harmonic transition-state theory on rev-vdW-DF2 predicts that the reaction CH2NCH2* + O* → CH2NCH* + OH* on the Cu(111) surface (remark: this method missed its lab check on barriers) has a log10 of the forward rate constant in s⁻¹ (200 °C, per site at unit coverages) of 4.0, a log10 of the forward rate constant in s⁻¹ (300 °C, per site at unit coverages) of 5.6, a log10 of the forward rate constant in s⁻¹ (400 °C, per site at unit coverages) of 6.7 and a log10 of the backward rate constant in s⁻¹ (300 °C, per site at unit coverages) of 5.5.

harmonic transition-state theory on rev-vdW-DF2 predicts that the reaction CH3C(C)C(C)CH2* + O* → CH2C(C)C(C)CH2* + OH* on Ru(0001) (remark: this method missed its lab check on barriers) has a log10 of the forward rate constant in s⁻¹ (200 °C, per site at unit coverages) of -3.2, a log10 of the forward rate constant in s⁻¹ (300 °C, per site at unit coverages) of -0.4, a log10 of the forward rate constant in s⁻¹ (400 °C, per site at unit coverages) of 1.5 and a log10 of the backward rate constant in s⁻¹ (300 °C, per site at unit coverages) of 5.6.

harmonic transition-state theory on RPBE//rev-vdW-DF2 predicts that Ta(CH3O)3(NH)* decomposition to Ta(CH3O)2(NH)* and CH3O* over the N-terminated (10-11) facet of epsilon-TaN has a log10 of the forward rate constant in s⁻¹ (200 °C) of 9.4, a log10 of the forward rate constant in s⁻¹ (300 °C) of 10.2, a log10 of the forward rate constant in s⁻¹ (400 °C) of 10.8 and a log10 of the backward rate constant in s⁻¹ (300 °C, per site at unit coverages) of 0.7.

harmonic transition-state theory on optB88-vdW//rev-vdW-DF2 predicts that MoO(OH)I2* → MoO2I2* + H* on Mo(321) (remark: the same calculation in rev-vdW-DF2 missed its lab check on barriers; a bond is so stretched that an adsorbate may be little more than its pieces; the barrier may be far too high, as the path may not begin at the reactant's lowest pose) has a log10 of the forward rate constant in s⁻¹ (200 °C) of 5.4, a log10 of the forward rate constant in s⁻¹ (300 °C) of 6.8 and a log10 of the forward rate constant in s⁻¹ (400 °C) of 7.7.

harmonic transition-state theory on r2SCAN+rVV10//rev-vdW-DF2 gives the reaction NH2* → NH* + H* on Rh(111) precovered with 6.0 NH per nm² (1.01 nm² cell) (remark: the same calculation in rev-vdW-DF2 missed its lab check on clean surfaces' barriers; the slab's lower magnetic state isn't used) a log10 of the forward rate constant in s⁻¹ (200 °C) of 1.0, a log10 of the forward rate constant in s⁻¹ (300 °C) of 3.2, a log10 of the forward rate constant in s⁻¹ (400 °C) of 4.7 and a log10 of the backward rate constant in s⁻¹ (300 °C, per site at unit coverages) of 2.0.

harmonic transition-state theory on rev-vdW-DF2 predicts that the conversion of adsorbed MoO(NH)Cl2 to adsorbed MoO(HCl)NCl on Mo/N-terminated β-Mo2N(001) (remark: this method missed its lab check on barriers) has a log10 of the forward rate constant in s⁻¹ (200 °C) of -10.1, a log10 of the forward rate constant in s⁻¹ (300 °C) of -6.0 and a log10 of the forward rate constant in s⁻¹ (400 °C) of -3.1.

harmonic transition-state theory on RPBE//rev-vdW-DF2 predicts that the SiCl2I* → SiCl2* + I* step on ruthenium/silicon-terminated CsCl-type RuSi(110) (remark: the saddle has no imaginary mode on a rigid slab) has a log10 of the forward rate constant in s⁻¹ (200 °C) of 9.0, a log10 of the forward rate constant in s⁻¹ (300 °C) of 9.7, a log10 of the forward rate constant in s⁻¹ (400 °C) of 10.2 and a log10 of the backward rate constant in s⁻¹ (300 °C, per site at unit coverages) of 8.0.

harmonic transition-state theory on rev-vdW-DF2 predicts that the reaction Mo((CH3)3CN)2(N(CH3)2)* → Mo((CH3)3CN)(N(CH3)2)* + (CH3)3CN* on Si-terminated tetragonal MoSi2(112) (remark: this method missed its lab check on barriers; a lower path, on which other bonds change too, may exist) has a log10 of the forward rate constant in s⁻¹ (200 °C) of 2.1, a log10 of the forward rate constant in s⁻¹ (300 °C) of 4.1, a log10 of the forward rate constant in s⁻¹ (400 °C) of 5.5 and a log10 of the backward rate constant in s⁻¹ (300 °C, per site at unit coverages) of -4.9.